DFT results

[r2SCAN] amorphous oxide with a metal composition of In:Ga:Zn = 4:1:1, O atom (bonded to 4 In at 2.10 to 2.29 Å), sample 4, generated by quenching, no defect introduced (remark: such values missed their lab check; a learned potential made the glass; the sign means little, as η is near 1): ¹⁷O quadrupolar coupling constant C_Q = 1.98 MHz, asymmetry ηQ of the quadrupole coupling tensor = 0.99
[HSE06-D3(BJ)//r2SCAN+rVV10] surface-fluorinated monoclinic HfO₂(-111) (F coverage: 18.3 atoms/nm²), reaction HfI* + 3 F* → Hf vacancy + HfF3I(g) at a top Hf atom (originally bonded to already come out onto the surface, 6.3 Å from its site, and has 6 F), reconstructed surface, 1.31 nm² cell (remark: not checked against measurements; the surface has many rebuilt forms, and lower ones may exist; the surface is metastable, as it has a lower form): etch product desorption energy = 2.63 eV
[r2SCAN+rVV10] N2H4 adsorbed on Si(100)-(2×1), with one Cl on each dimer atom, coverage 0.85 per nm², intact (remark: not checked against measurements): ΔE_ads (negative means binding) = -0.40 eV
[r2SCAN-D4//ωB97X-D3(BJ)] gas-phase dissociative electron attachment e⁻ + InMe(hfac) → In(hfac)⁻ + CH3, hfac: hexafluoroacetylacetonato (remark: not checked against measurements): thermochemical onset at 0 K = -1.06 eV
[ωB97X-D3(BJ)] gaseous Si(NEt2)(OMe)2⁻, singlet, anion of: (diethylamido)dimethoxosilicon: Hirshfeld charge of the silicon atom = 0.02 e, q_Hirshfeld(NEt2) = -0.37 e, lowest net charge (Hirshfeld) on an individual methoxido ligand = -0.33 e, max q_Hirshfeld(OMe ligand) = -0.32 e
[r2SCAN] Cu [Fm-3m], cleavage through a sheet of Sn on Cu sites in the (100) plane, 3.92 Sn per nm² or 1 per 4 primitive cells of the plane, neutral cell, cut between atomic planes 1.79 Å apart, with Sn in the crystal before cleaving: q_Bader(Sn) = 0.37 e, minimum Sn-Cu distance = 2.527 Å, sheet-normal dilatation = 0.39 Å
[r2SCAN] amorphous InGaZnO4 of low density (5.24 g/cm³), O atom (bonded to 1 In, 2 Ga and 1 Zn at 1.89 to 2.35 Å), defect-free, quenched sample 5 (remark: such values missed their lab check; a learned potential made the glass): ¹⁷O quadrupolar coupling constant C_Q = -2.64 MHz, asymmetry ηQ of the quadrupole coupling tensor = 0.87
[PBEsol on HSE06+D3(BJ) geometries] amorphous HfO2 on monolayer WS2, model's only O atom bonded to one H and one Hf in the amorphous HfO2 in a stack (remark: atoms' shifts narrowly missed their lab check; one small model of the interface): initial-state O 1s BE shift vs. the mean BE inside a-HfO₂ = -0.54 eV
[HSE06 on r2SCAN geometries] amorphous oxide with a metal composition of In:Ga:Zn = 1:2:1, Zn atom (neighbours O at 1.94, 2.01, 2.05 and 2.19 Å; H at 1.78 Å; nearest metal Ga at 2.90 Å; 1.78 Å from the defect) at interstitial H (charge 0; as H on metal; nearest metals Zn at 1.8 Å, Ga at 2.2 Å, In at 3.2 Å, In at 3.3 Å and Ga at 3.3 Å) (remark: a learned potential made the glass; the structure isn't a minimum in HSE06; the isotropic part lacks core polarization; this form is never the stable one in HSE06): Fermi contact term a_iso for ⁶⁷Zn = -46.3 MHz, smallest-magnitude ⁶⁷Zn A-tensor principal component = -32.4 MHz, principal value of A(⁶⁷Zn) with the second-largest magnitude = -48.3 MHz, principal ⁶⁷Zn hyperfine coupling constant of largest magnitude = -58.3 MHz
[RPBE//rev-vdW-DF2] the reaction Ru(CH3)Cp(CO)2(g) + 5 NH3(g) → Ru(s) + 5 HCN(g) + 2 CO(g) + 7 H2(g) + CH4(g) (remark: this method missed its lab check, putting depositions too far uphill): electronic contribution to the reaction energy = 10.20 eV, thermodynamic driving force as ΔG of reaction at 200 °C, each gas at 1 bar = 2.56 eV, thermodynamic driving force as ΔG of reaction at 300 °C, each gas at 1 bar = 1.34 eV, thermodynamic driving force as ΔG of reaction at 400 °C, each gas at 1 bar = 0.12 eV
[r2SCAN] Cu-Al compound CuAl₂ [I4/mcm], He bound to the Cu vacancy, He with 10 Al and 3 Cu neighbors, one Al having left its site to become an antisite on the Cu sublattice: energy quantum of the softest of the three localised helium vibrations with the host held fixed = 36 meV, He vibrational energy ħω (middle of three modes, frozen host lattice) = 48 meV, highest vibrational mode energy ħω of He (host atoms fixed) = 51 meV
[r2SCAN ΔSCF] c-BN, O_{N}, charge -1, atom: N with 3 B at 1.48 to 1.49 Å, 5.4 Å from the defect (remark: such values missed their lab check): change in nitrogen 1s binding energy from its perfect-crystal value = -2.57 eV, N 1s initial-state CLS vs. defect-free bulk = -2.58 eV, final-state term of the N 1s CLS (referenced to the defect-free bulk) = 0.01 eV
[binary-encounter-Bethe (BEB) theory on Hartree-Fock orbitals with an ωB97M-V threshold] gaseous SnCl2Br, name: bromodichlorotin (remark: not checked against measurements): Maxwellian electron-impact ionization rate coefficient at Te = 2 eV = 3e-16 m³/s, Maxwellian electron-impact ionization rate coefficient at Te = 3 eV = 2.7e-15 m³/s, Maxwellian electron-impact ionization rate coefficient at Te = 5 eV = 1.9e-14 m³/s, Maxwellian electron-impact ionization rate coefficient at Te = 10 eV = 9.9e-14 m³/s
[LC-ωPBE-D3(BJ)/SMD//B3LYP-D4 with no outer waters and a literature proton hydration energy] aqueous deprotonation reaction [Mg(H₂PO₄)(H₂O)₅]⁺ → [Mg(HPO₄)(H₂O)₅] + H⁺, ligand, in any protonation state: phosphate (remark: the same calculation in ωB97M-V/SMD missed its lab check; the method's mean absolute error on like measurements is 4.1 log units): acid dissociation constant (pKa) at 25 °C = 6.5
[ωB97M-V/C-PCM//B3LYP-D4 with no outer waters and a literature proton hydration energy] aqueous half-reaction [Ru(OH)(H2O)5]²⁺ + e⁻ ⇌ [Ru(OH)(H2O)5]⁺ (remark: the same calculation in ωB97M-V/SMD missed its lab check): E°_red (vs. SHE) = 0.53 V
[PBEsol] orthorhombic HfO₂ (Pca21, No. 29) with 6.25% of its cations replaced by Sr, one (001) cation plane being filled before the adjacent one is started, and 3.12% of its O sites left vacant to balance the charge, unstrained Hf₃₀Sr₂O₆₂ supercell (remark: not checked against measurements): mean high-frequency relative permittivity = 5.02
[detailed balance with unit sticking on rev-vdW-DF2] MoOF₄ adsorbed on the Mo(110) surface (remark: this method missed its lab check on binding energies): log10(k_des/s⁻¹) at 200 °C = -20.1, log10(k_des/s⁻¹) at 300 °C = -13.5, log10(k_des/s⁻¹) at 400 °C = -8.9
[RPBE//rev-vdW-DF2] NHNH(ads) → NHN(ads) + H(ads) on the Ni(111) surface (remark: not checked against measurements): ΔrE for separately adsorbed species = -0.25 eV
[RPBE ΔSCF on r2SCAN+rVV10 geometries] bare Co(0001) surface, Ru atom (in C8H10O2Ru; bonded to 6 C, and to 2 Co of the surface) of the adsorbed product of the step Ru(dmbd)(CO)3 → Ru(dmbd)(CO)2* + CO* (dmbd = 2,3-dimethylbutadiene), adsorbed at an areal density of 1.19/nm² (remark: not checked against measurements; the product may have lower forms; less sure for a transition metal in a compound): core-level Ru 3d5/2 binding-energy shift (relative to Ru bonded to 7 C in gaseous Ru(dmbd)(CO)3, after adding the adsorbate-free surface's work function) = -2.38 eV
[rev-vdW-DF2] breakdown of CH₃CH(CH₂)NC(CH₃)NCH(CH₃)CH₃ already adsorbed on Al/Ni-terminated NiAl(110) into CH₃CH(CH₃)NC(CH₃)N* and CH₃CHCH₂* (remark: not checked against measurements): ΔrE for separately adsorbed species = -0.24 eV
[B2GP-PLYP-D3(BJ)//ωB97X-D3(BJ)] gas-phase dissociative ionization e⁻ + Ta(NtBu)Cl → Ta(NtBu)⁺ + Cl + 2 e⁻ (remark: not checked against measurements; a ground state's spin is unsure): thermochemical onset at 0 K = 11.29 eV
[r2SCAN] P21/m AuAl(010) with 15.0 O atoms per nm², deposited at random and annealed, mean of 2 samples, 160 Å² surface cell, cell with β = 92° (remark: not checked against measurements; a wider cell would probably scatter more): fraction of reflected electrons with conserved in-plane wavevector = 0.44, probability of electron reflection into another band = 0.54
[LAK with a full core hole on r2SCAN geometries] amorphous In-Ga-Zn oxide (In:Ga:Zn = 1:1:4), O atom (neighbours Ga at 1.86 Å (which has 4 O), Zn at 1.93 Å (4 O), In at 2.28 Å (5 O), In at 2.63 Å (4 O); 2.73 Å from the defect) at an O vacancy (charge 0; the missing O was bonded to 2 In and 2 Zn; nearest metals In at 1.8 Å, In at 2.2 Å, Zn at 2.4 Å, Zn at 3.0 Å and Zn at 3.4 Å), 1 eV broadening, energy scale calibrated to ZnO's measured peak (remark: such values missed their lab check; a learned potential made the glass; it may ionize in a larger cell): photon energy at which the O K-edge absorption cross section first reaches 0.25 Mb = 531.53 eV, centre of gravity of the oxygen K-edge X-ray absorption spectrum over 528–548 eV = 537.80 eV, O K-edge XANES peak energy (peak 1 of 2) = 534.6 eV, E_peak (O K-edge XAS, 2nd of 2 peaks) = 544.1 eV
[r2SCAN] amorphous oxide with a metal composition of In:Ga:Zn = 4:2:3, In atom (bonded to 6 O; 3.67 Å from the defect) at an O vacancy holding one H (charge -1; as H on metal; the missing O was bonded to 2 In and 1 Zn; nearest metals In at 1.7 Å, In at 2.1 Å, Zn at 2.1 Å, In at 3.4 Å and In at 3.5 Å) (remark: not checked against measurements; a learned potential made the glass; metals trap two of the electrons, and in HSE06 such forms are almost never as stable as charge +1; without the cell's charged background, about 0.2 eV higher per unit of positive charge; with the core hole its sign may differ): initial-state In 1s core-level binding energy shift relative to the In average in the defect-free film = 0.05 eV, ΔEB(In 1s, initial state) with respect to the same site in the defect-free cell = -0.01 eV